Simulation summary

compound	space group	case	method	remark	result
amorphous SiO2 with 4.1 OH per 100 Å² of surface	-	reaction O-H* + WCl5 → O-WCl4* + HCl at a full inhibitor layer of acetic acid (bound by AcOH + OH* → C2H3O2* + H2O; 3.4 per nm²), less one molecule per cell,, 1.45 nm² cell	optB88-vdW//r²SCAN+rVV10	not checked against measurements; one patch of a glass that a learned potential made; the slab has a lower form	E(separated products) − E(separated reactants) -0.20 eV
amorphous InGaZnO4 (a-InGaZnO4)	-	O atom (of a hydroxyl; neighbours Zn at 1.99 Å (which has 4 O), Zn at 2.04 Å (6 O), In at 2.15 Å (6 O); H at 1.007 Å; 1.01 Å from the defect) at interstitial H (charge +1; as a hydroxyl; nearest metals Zn at 2.3 Å, Zn at 2.3 Å, Zn at 2.6 Å, Zn at 2.6 Å and In at 2.8 Å), 1 eV broadening, energy scale calibrated to ZnO's measured peak	LAK with a full core hole on r²SCAN geometries	such values missed their lab check; a learned potential made the glass	O K-edge absorption onset at a cross section of 0.25 Mb 533.45 eV; centre of gravity of the oxygen K-edge X-ray absorption spectrum over 528–548 eV 540.10 eV; O K-edge XAS peak position (1st of 5 peaks) 535.3 eV; absorption peak position E_peak at the O K edge (peak 2 of 5) 537.5 eV; photon energy at the 3rd of 5 O K-edge absorption maxima 539.5 eV; O K-edge XANES peak energy (peak 4 of 5) 541.0 eV
calcium palladium arsenide CaPd2As2	I4/mmm	r2SCAN structure	LAK + Boltzmann transport with a constant relaxation time	the same calculation in r2SCAN missed its lab check on Hall coefficients for a constant mean free path	weak-field ordinary Hall coefficient at 295 K with the magnetic field along the a axis -0.586 ×10⁻¹⁰ m³/C; ordinary weak-field Hall coefficient at 295 K with the field along the c axis (negative for electron-like carriers) -0.182 ×10⁻¹⁰ m³/C; direction-averaged initial slope dρ_H/dB of the ordinary Hall resistivity at 295 K (negative if electron-like) -0.451 ×10⁻¹⁰ m³/C
Re at the Σ13 (510)[001] symmetric tilt grain boundary in bcc Mo	-	substituting for Mo 3.0 Å from the boundary plane, one solute atom per 0.76 nm²	r2SCAN meta-GGA	this method missed its lab check	segregation energy ΔE_seg from a bulk Mo substitutional site (negative if bound) -0.10 eV
amorphous TiO2 with 4.1 OH per nm²	-	reaction O-H* + TiCl4 → O-TiCl3* + HCl at a full inhibitor layer of bis(dimethylamino)dimethylsilane (bound by SiMe2(NMe2)2 + H* → SiC4H12N* + C2H7N; 2.0 per nm²), 1.46 nm² cell, gas at 10 Pa	transition-state theory on HSE06-D3(BJ)//r²SCAN+rVV10	not checked against measurements; from a constrained structure, not a true saddle; one patch of a glass that a learned potential made; the products lie above the transition state; with estimated vibrations	Arrhenius activation energy for reaction from the adsorbed state (250 °C) 0.24 eV; log10 of the forward rate constant from the adsorbed state (s⁻¹) at 250 °C 9.3; log10 of the reaction probability per surface collision at 250 °C -4.0
diamond cubic Si	Fd-3m	Al on Si's site next to Au on Si's site, charge +1, spin 1/2, about Cs symmetry, nucleus: Au with 3 Si at 2.42 to 2.45 Å and 1 Al at 2.56 Å, part of the defect, 2.42 Å from the atom with the most spin	DD-PBE0 on HSE06 geometries	-	Voronoi spin population of the atom 0.132 electrons
fluorinated monoclinic HfO2(-111) surface with 18.3 F atoms per nm²	-	one impact of a neutral 15 eV Ar atom, incident along the normal, aimed at a point 0.1 Å from the highest Hf atom, on a line that passes 0.54 Å from F 1.8 Å above the top and 0.10 Å from Hf at the top, slab at 0 K, depths below the host's highest atom, negative above it	r²SCAN molecular dynamics	the total energy wasn't well conserved; one trajectory, not a mean	E_kin of the projectile at 1.3 fs 15.01 eV; E_kin of the projectile at 8.9 fs 14.87 eV; E_kin of the projectile at 16.7 fs 13.20 eV; E_kin of the projectile at 23.8 fs 7.54 eV; E_kin of the projectile at 28 fs 4.44 eV; E_kin of the projectile at 44.1 fs 2.80 eV